Calculated properties

compound & space group & functional & remark & lowest optical phonon at the zone centre (negative if imaginary) [cm⁻¹] \\
\hline
tetragonal NOClF$_{4}$ & I4cm & HSE06+D3 & - & -69.45 \\
Sc2CrN3 & I4/mmm & r²SCAN & not the ground state & 117.8 \\